compound, symmetry, functional, formation energy per atom [eV per atom]
ordered Ta1.5Nb0.5O5, Pm, LDA, -3.20
lutetium orthotantalate, Cmmm, PBEsol, -3.21